First-principles data

Within MS-PBEl, ordered In₀.₄Ga₀.₆P₀.₈As₀.₂ [Cm, #8] is found to have a hole mass (harmonic mean over directions) of 0.190 m_e.